First-principles data

Ni impurity at the Sigma 3 (111) symmetric tilt boundary about [1-10] in bcc W (site of lowest segregation energy, one solute atom per 0.70 nm²) was studied in r²SCAN, where its nearest W neighbour distance from the Ni solute equals 2.27 Å, its net atomic charge of the Ni solute (Bader) equals -0.70 e and its Voronoi cell volume of the Ni solute equals 13.4 Å^3.